First-principles data

## Si in Fd-3m, under a constant hydrostatic pressure of 8 GPa, in tension along [100], other stresses relaxed, stress and strain counted from the hydrostatic state
r2SCAN meta-GGA results
remark: past the first instability in r2SCAN
lateral strain normal to both the tensile axis and [010] at 22.5% elongation: -5.4 %
lateral strain normal to both the tensile axis and [010] at 23.8% elongation: -6.1 %
lateral strain normal to both the tensile axis and [010] at 25% elongation: -6.7 %
lateral strain normal to both the tensile axis and [010] at 26.2% elongation: -7.6 %
lateral strain normal to both the tensile axis and [010] at 27.5% elongation: -8.5 %

## TiN in Fm-3m, [100] compression with full transverse and shear relaxation
r2SCAN meta-GGA results
ε_trans along [010] at ε_axial = −0.8%: 0.1 %
ε_trans along [010] at ε_axial = −2%: 0.4 %
ε_trans along [010] at ε_axial = −4%: 0.8 %
ε_trans along [010] at ε_axial = −6%: 1.3 %
ε_trans along [010] at ε_axial = −8%: 1.7 %
ε_trans along [010] at ε_axial = −10%: 2.3 %

## Ru in P63/mmc, under [0001] uniaxial tensile stress
r2SCAN meta-GGA results
remark: past the first instability in r2SCAN
lateral strain normal to both the tensile axis and [2-1-10] at 22.5% elongation: -3.7 %

## NiAl in Pm-3m, pulled along [100] under a steady isostatic pressure of 8 GPa, otherwise free to deform, stress and strain zeroed after pressurization
r2SCAN meta-GGA results
remark: past the first instability in r2SCAN
lateral strain in the [010] direction at 55% elongation: -12.0 %
lateral strain in the [010] direction at 57.5% elongation: -12.1 %
lateral strain in the [010] direction at 60% elongation: -12.2 %
lateral strain in the [010] direction at 62.5% elongation: -12.3 %
lateral strain in the [010] direction at 65% elongation: -12.4 %
lateral strain in the [010] direction at 67.5% elongation: -12.6 %